Computed values

r2SCAN+rVV10 shifted to the HSE06 gap predicts that SrLaAsTe [R3m] has a long-wavelength limit of the optical refractive index n∞ of 2.84, an ε_inf of 8.09, a refractive index at 589 nm of 3.56, an optical anisotropy Δn in the long-wavelength limit of 0.092, an optical birefringence at 589 nm of 0.018 and a direct absorption onset at α = 1 μm⁻¹ of 1.82 eV.
r2SCAN shifted to the HSE06 gap predicts that KAlP4O12 [C2/m] has a long-wavelength limit of the optical refractive index n∞ of 1.51, an ε_inf of 2.29, a refractive index at 589 nm of 1.52, an optical anisotropy Δn in the long-wavelength limit of 0.013, an optical birefringence at 589 nm of 0.013 and an Abbe number of 87.
r2SCAN+U+rVV10 shifted to the HSE06 gap gives Pb3MnBr6Cl2 [C2/m] a long-wavelength limit of the optical refractive index n∞ of 2.11, an ε_inf of 4.46, a refractive index at 589 nm of 2.21, an optical anisotropy Δn in the long-wavelength limit of 0.092, an optical birefringence at 589 nm of 0.110 and an Abbe number of 16.
r2SCAN+rVV10 shifted to the HSE06 gap gives NbAsO4 [P-1] a long-wavelength limit of the optical refractive index n∞ of 2.17, an ε_inf of 4.69, a refractive index at 589 nm of 2.24, an optical anisotropy Δn in the long-wavelength limit of 0.271, an optical birefringence at 589 nm of 0.304 and an Abbe number of 21.
r2SCAN shifted to the HSE06 gap gives TlY(BO3)2 [R-3] a long-wavelength limit of the optical refractive index n∞ of 1.87, an ε_inf of 3.51, a refractive index at 589 nm of 1.91, an optical anisotropy Δn in the long-wavelength limit of 0.094, an optical birefringence at 589 nm of 0.104 and an Abbe number of 32.
r2SCAN+rVV10 shifted to the HSE06 gap predicts that RbPb3Br7 [C2/m] has a long-wavelength limit of the optical refractive index n∞ of 2.20, an ε_inf of 4.83, a refractive index at 589 nm of 2.32, an optical anisotropy Δn in the long-wavelength limit of 0.131, an optical birefringence at 589 nm of 0.174 and an Abbe number of 13.
r2SCAN+rVV10 shifted to the HSE06 gap predicts that K2OsBr4Cl2 [C2/m] has a long-wavelength limit of the optical refractive index n∞ of 2.03, an ε_inf of 4.12, a refractive index at 589 nm of 2.20, an optical anisotropy Δn in the long-wavelength limit of 0.029, an optical birefringence at 589 nm of 0.118 and a direct absorption onset at α = 1 μm⁻¹ of 2.64 eV.
r2SCAN+rVV10 shifted to the HSE06 gap gives WMo2S6 [P-6m2] a long-wavelength limit of the optical refractive index n∞ of 3.35, an ε_inf of 11.2, a refractive index at 589 nm of 4.19, an optical anisotropy Δn in the long-wavelength limit of 0.784, an optical birefringence at 589 nm of 1.683 and a direct absorption onset at α = 1 μm⁻¹ of 2.11 eV.